First-principles data

Crystal  Symmetry  Case  Functional  Result
Hf1 S2 Ta1 Te2  #10  2D sheet, number of layers: 2  PBE+D3(BJ)  DOS within ~0.2 eV of E$_F$ 0.523 states/eV per atom
L12 TaCo$_3$(111) surface  -  10.4 Å film  LDA  DOS within ~0.2 eV of E$_F$ 1.448 states/eV per atom
B2 TiRu(110) surface  -  12.9 Å film  PBEsol  DOS within ~0.2 eV of E$_F$ 0.620 states/eV per atom
CoFe  -  thin (001)-oriented layer, about 8 Å thick ({110} on the underlying cubic axes), with Ru for the outermost Fe  PBEsol  DOS within ~0.2 eV of E$_F$ 1.712 states/eV per atom; DOS spin polarization near E$_F$ -33.45 %; highest spin moment of any atom 1.674 Bohr magnetons
Co(110) surface  #225  6.2 Å film  LDA  DOS within ~0.2 eV of E$_F$ 1.191 states/eV per atom; DOS spin polarization near E$_F$ -70.03 %; highest spin moment of any atom 1.780 Bohr magnetons
rutile RuO$_2$  -  -  PBEsol  DOS within ~0.2 eV of E$_F$ 0.580 states/eV per atom
NbW$_2$S$_4$Se$_2$  #8  nanosheet, 2 layers  PBE+D3(BJ)  DOS within ~0.2 eV of E$_F$ 0.401 states/eV per atom
L10 PdZn(101) surface  #123  13.3 Å film  LDA  DOS within ~0.2 eV of E$_F$ 0.293 states/eV per atom